Simulation summary

We ran r²SCAN+rVV10 on trigonal SrMg₂As₂(0001) on top of tetragonal Ga₂AsP(100) [zincblende (110)] and found that its work of separation (WoS) is 0.87 J/m², its minimum atom–atom distance between film and substrate is 2.46 Å and its interfacial dipole is -1.38 eV.

We ran r²SCAN+rVV10 on In(101) deposited on V-ended V₃Si(001) and found that its interfacial cleavage energy is 2.55 J/m², its work of adhesion (capped at twice the metal surface energy) is 1.03 J/m², its angle of contact is 0 ° and its interface spacing is 1.66 Å.

We ran r²SCAN+rVV10 on C2/c GdNbO4(110) on Pnna BiTaO4(100) and found that its work of separation (WoS) is 1.37 J/m², its minimum atom–atom distance between film and substrate is 2.33 Å and its interfacial dipole is -0.98 eV.

We ran r²SCAN+rVV10 on P63/mmc ZrNi3(0001) on Fm-3m Mg2Sn(111) (remark: this method failed a lab check: work of separation) and found that its work of separation (WoS) is 1.99 J/m².

We ran r²SCAN+rVV10 on hexagonal NiAs(101̄0) on top of orthorhombic CaMnO₃(100) (remark: this method failed a lab check: work of separation) and found that its work of separation (WoS) is 1.50 J/m².

We ran r²SCAN+rVV10 on tetragonal Mo₃B₂(100) on top of rhombohedral Bi₂Te₂Se(0001) (remark: this method failed a lab check: work of separation) and found that its work of separation (WoS) is 2.03 J/m².

When cubic Nb₃Sn(110) on top of trigonal Te(101̄0) is calculated with r²SCAN+rVV10 (remark: this method failed a lab check: work of separation), the work of separation (WoS) is 3.61 J/m².

We ran r²SCAN+rVV10 on Ir(001) on B-ended TiB2(0001) (aluminium diboride structure) and found that its interfacial cleavage energy is 5.58 J/m², its work of adhesion (capped at twice the metal surface energy) is 5.58 J/m², its angle of contact is 55 ° and its interface spacing is 1.92 Å.

We ran r²SCAN+rVV10 on NaCl-type LaBi(100) on top of cubic CdTe(100) (remark: this method failed a lab check: work of separation) and found that its work of separation (WoS) is 0.85 J/m².

When fluorite-type NiSi₂(110) on top of cubic ZrRh₃(110) is calculated with r²SCAN+rVV10, the work of separation (WoS) is 4.58 J/m², the minimum atom–atom distance between film and substrate is 2.31 Å and the work function of NiSi₂ minus that of ZrRh₃ is 0.41 eV.

When P-4m2 AlInP2(100) [zincblende (110)] on Pnma SrV2O6(001) is calculated with r²SCAN+rVV10, the work of separation (WoS) is 0.97 J/m², the minimum atom–atom distance between film and substrate is 1.76 Å and the interfacial dipole is 0.60 eV.

When zircon-type TbAsO₄(100) on top of post-perovskite CaPtO₃(010) is calculated with r²SCAN+rVV10, the work of separation (WoS) is 0.73 J/m², the minimum atom–atom distance between film and substrate is 2.54 Å and the interfacial dipole is 1.67 eV.

We ran r²SCAN+rVV10 on TiSi₂(010) (Cmcm) on top of tetragonal TiAlN₂(001) [rock salt (100)] and found that its work of separation (WoS) is 2.63 J/m², its minimum atom–atom distance between film and substrate is 2.63 Å and its work function of TiSi₂ minus that of TiAlN₂ is 3.63 eV.

We ran r²SCAN+rVV10 on L12 VIr₃(111) on top of hexagonal Nb₂GaC(0001) and found that its work of separation (WoS) is 5.91 J/m², its minimum atom–atom distance between film and substrate is 2.54 Å and its work function of VIr₃ minus that of Nb₂GaC is 0.68 eV.

We ran r²SCAN+rVV10 on I-43m Ca4Al6O13(100) on F-43m LuNiSb(100) and found that its work of separation (WoS) is 1.49 J/m², its minimum atom–atom distance between film and substrate is 2.03 Å and its interfacial dipole is -1.22 eV.

We ran r²SCAN+rVV10 on zinc-blende BeTe(110) on top of cubic CdS(110) and found that its interfacial separation energy per unit area is 1.30 J/m², its d_min across the interface is 2.08 Å and its interfacial dipole is 0.14 eV.

When orthorhombic SrSn(010) on top of hexagonal WSe₂(0001) is calculated with r²SCAN+rVV10 (remark: this method failed a lab check: work of separation), the work of separation (WoS) is 0.64 J/m².

When cubic RuAl(110) on top of monoclinic NbSe₃(101̄) is calculated with r²SCAN+rVV10, the work of separation (WoS) is 1.28 J/m², the minimum atom–atom distance between film and substrate is 2.30 Å and the work function of RuAl minus that of NbSe₃ is 0.10 eV.

We ran r²SCAN+rVV10 on tetragonal Sn(110) on top of CdSb-type ZnAs(001) (remark: this method failed a lab check: work of separation) and found that its work of separation (WoS) is 0.82 J/m².

When Pm-3m BaSnO3(100) on Pm-3m BaZrO3(100) is calculated with r²SCAN+rVV10, the work of separation (WoS) is 3.11 J/m², the minimum atom–atom distance between film and substrate is 2.03 Å and the interfacial dipole is 1.89 eV.

We ran r²SCAN+rVV10 on Pbcn W2C(010) on Fd-3m YNi2(110) and found that its work of separation (WoS) is 4.71 J/m², its minimum atom–atom distance between film and substrate is 1.91 Å and its work function of W₂C minus that of YNi₂ is 0.69 eV.

When P63/mmc Ti2AlN(0001) on P42/mcm AgTaF6(001) is calculated with r²SCAN+rVV10 (remark: this method failed a lab check: work of separation), the work of separation (WoS) is 1.84 J/m².

When RuAl(110) deposited on NbC(001) is calculated with r²SCAN+rVV10, the interfacial cleavage energy is 2.99 J/m², the work of adhesion (capped at twice the metal surface energy) is 2.99 J/m², the angle of contact is 84 ° and the interface spacing is 1.62 Å.

We ran r²SCAN+rVV10 on P63/mmc MgMoN2(0001) on R-3m Sr3V2O8(0001) and found that its work of separation (WoS) is 2.26 J/m², its minimum atom–atom distance between film and substrate is 2.08 Å and its interfacial dipole is 2.67 eV.

When P63/mmc Er(0001) on P42/mnm SnO2(100) is calculated with r²SCAN+rVV10 (remark: this method failed a lab check: work of separation), the work of separation (WoS) is 5.46 J/m².

We ran r²SCAN+rVV10 on cubic SrHg(100) on top of cubic HfN(100) and found that its work of separation (WoS) is 1.42 J/m², its minimum atom–atom distance between film and substrate is 2.81 Å and its work function of SrHg minus that of HfN is 1.75 eV.

When Tl(0001) deposited on Ta₂C(011̄1) is calculated with r²SCAN+rVV10, the interfacial cleavage energy is 1.74 J/m², the work of adhesion (capped at twice the metal surface energy) is 0.94 J/m², the angle of contact is 0 ° and the interface spacing is 2.53 Å.

We ran r²SCAN+rVV10 on M'-GdTaO₄(010) on top of zircon-type HfSiO₄(110) and found that its work of separation (WoS) is 1.26 J/m², its minimum atom–atom distance between film and substrate is 2.05 Å and its interfacial dipole is -0.47 eV.

We ran r²SCAN+rVV10 on La(111) deposited on NiSi(011) (remark: this method failed its lab check) and found that its interfacial cleavage energy is 3.15 J/m², its work of adhesion (capped at twice the metal surface energy) is 1.70 J/m² and its angle of contact is 0 °.

We ran r²SCAN+rVV10 on Fm-3m HfN(100) on P6/mmm NbB2(10-11) and found that its work of separation (WoS) is 2.30 J/m², its minimum atom–atom distance between film and substrate is 2.39 Å and its work function of HfN minus that of NbB₂ is -2.23 eV.

We ran r²SCAN+rVV10 on P63/mcm Y5Si3(0001) on P63/mmc Cr2AlC(0001) and found that its work of separation (WoS) is 3.69 J/m², its minimum atom–atom distance between film and substrate is 2.35 Å and its work function of Y₅Si₃ minus that of Cr₂AlC is -1.01 eV.

We ran r²SCAN+rVV10 on NaCl-type HoS(100) on top of hexagonal WSe₂(0001) (remark: this method failed a lab check: work of separation) and found that its work of separation (WoS) is 0.59 J/m².